Crystal, Space group, System, Method, Remark, Result, measured
RbCrSe2O8, P-3, -, GGA-PBEsol, -, largest spin moment on one atom 2.710 μB, -
AgBC4PN3, "R3m, rhombohedral", "+2.4% [11-20] uniaxial strain, lateral dimensions fixed", GGA-PBEsol, -, "energy relative to the unstrained cell 1.431 meV/atom; uniaxial stress, positive in tension 1.128 GPa", -
Mg2AgF5, "Cmcm, orthorhombic", -, vdW-DF2, -, formation energy -3.24 eV per atom, -
CoPtNi2Si4, "Pm, monoclinic", +2% axial strain in the [100] direction, r²SCAN, doubtful, energy relative to the unstrained cell 2.867 meV/atom, -
YTlSeTe, "P-6m2, hexagonal", -, BEEF-vdW, -, elastic Debye temperature 176.9 K, -
C10H10F6IN2P, C2/m, -, CAM-B3LYP, -, calculated band gap 7.79 eV, -
Zn4Pd2GaAl, P-6m2, -, r²SCAN, -, density of states within about 0.2 eV of the Fermi level 0.216 states/eV per atom, -
Lu2SbO2, "I4/mmm, tetragonal", -, GGA-PBEsol, -, volume 18.1 Å³ per atom, -
Ba2CdF6, "I4/mmm, tetragonal", -, HSEsol, -, calculated smallest direct gap 6.924 eV, -
Sc2PSe, "Pmmn, orthorhombic", "biaxial ε∥ = +1.5%, (001) plane", optPBE-vdW, -, volume 20.3 Å³ per atom, -
cadmium selenide (CdSe), "R-3m, rhombohedral", in the unit cell of CdTe, GLLB-SC, -, hole mass (harmonic mean over directions) 1.336 m_e, unstrained CdSe (P63mc): hole mass = 0.6 m_e (density-of-states)
Ga4AsBi3, "R3m, rhombohedral", -, GGA-PBEsol, -, density of states within about 0.2 eV of the Fermi level 0.112 states/eV per atom, -
Ga3AlNSb3, "R3m, rhombohedral", -, DFT-LDA, doubtful: it includes the strain energy of another functional's geometry, formation energy 0.09 eV per atom, -
LaNiSnGe2, "I4mm, tetragonal", -, rMS-RPBEl, doubtful: it includes the strain energy of another functional's geometry, formation energy -0.61 eV per atom, -
NaNdO2, R-3m, -, SevenNet-l3i5 (machine-learned potential), -, formation energy -2.62 eV per atom, -
PtPd8, I4/mmm, -, PET-OMAD-S (machine-learned potential), -, lowest optical phonon at the zone centre (negative if imaginary) 116.2 cm⁻¹, -
CaH2S2, "P-3m1, trigonal", in the unit cell of SrH2S2, vdW-DF, -, shear modulus (Hill average) 8.28 GPa; Young's modulus (Hill average) 20.37 GPa; elastic constant C11 31.08 GPa; elastic constant C12 12.66 GPa; elastic constant C13 5.10 GPa, -
zinc-blende mercury selenide, -, shear strain of +4.5% between the [001] and [110] directions, GGA-PBEsol, -, energy relative to the unstrained cell 3.956 meV/atom; shear stress 0.996 GPa, -
W2Fe6SiGe3, "I4mm, tetragonal", "biaxial ε∥ = +1.2%, (001) plane", r²SCAN, -, lattice constant a 3.975 Å; lattice constant c 18.07 Å; density 11.04 g/cm³; mean distance to the nearest neighbour 2.440 Å; shortest distance from Ge to its first shell of neighbours 2.385 Å; longest distance from Ge to its first shell of neighbours 2.474 Å, -
Rb3NiO2, "P4_2/mnm, tetragonal", FM, r²SCAN, -, lattice constant a 6.305 Å; lattice constant c 7.260 Å; density 3.994 g/cm³; mean distance to the nearest neighbour 2.301 Å, -
LiVTe2, "P-3m1, trigonal", -, SevenNet-l3i5 (machine-learned potential), -, shear modulus (Hill average) 6.42 GPa; Young's modulus (Hill average) 18.09 GPa; highest zone-centre vibration of the computed cell 280.8 cm⁻¹; energy relative to the P63/mmc order 55.09 meV/atom; Poisson's ratio (Hill average) 0.409; longitudinal speed of sound in a polycrystal 2.751 km/s, -
Ti6AgSe8, "R-3, rhombohedral", -, GGA-PBEsol, -, density of states within about 0.4 eV of the Fermi level 0.883 states/eV per atom; shear modulus (Hill average) 9.60 GPa; Young's modulus (Hill average) 27.23 GPa; elastic constant C11 61.77 GPa; elastic constant C12 40.60 GPa; elastic constant C13 49.72 GPa, -
wurtzite zinc sulfide, -, -, Stillinger-Weber (force field), -, energy relative to the P3m1 structure 0.00 meV/atom, -
MnVRh10, "Imm2, orthorhombic", -, GGA-PBEsol, not the ground state, density of states within about 0.4 eV of the Fermi level 1.246 states/eV per atom; spin polarisation near the Fermi level 10.48 %; largest spin moment on one atom 2.609 μB, -
GaAl3SbPAs2, Imm2, Imm2 order with 50% unlike pairs, GGA-PBEsol, -, energy relative to the Amm2 order 15.42 meV/atom, -
V3RhPt4, "Amm2, orthorhombic", at p = 12 GPa, r²SCAN, -, longest distance from Pt to its first shell of neighbours 2.763 Å; change in volume -4.003 %, -
Mg4AgAl3, P4/mmm, -, r²SCAN, -, elastic constant C33 103.1 GPa; elastic constant C44 35.66 GPa; Poisson's ratio (Hill average) 0.270; longitudinal speed of sound in a polycrystal 5.794 km/s; transverse speed of sound in a polycrystal 3.255 km/s; elastic Debye temperature 406.2 K, -
Mo2W2S7Te, "P3m1, trigonal", -, GFN1-xTB (tight binding), doubtful: it relaxed to a cell whose proportions differ from the given one's by over 8%, volume 17.4 Å³ per atom, -
Mg2SnGe2O8, C2/m, -, B3LYP, -, calculated smallest direct gap 5.243 eV, -
CaSb2RuO6, R3, -4.5% uniaxial strain along [0001], GGA-PBEsol, -, volume 13.5 Å³ per atom, -
LiCdCl3, "C2/m, monoclinic", -, ωB97X, -, calculated band gap 9.64 eV, -
Ti4PbSiN2, P2/m, -, GGA-PBEsol, -, bulk modulus 153 GPa, -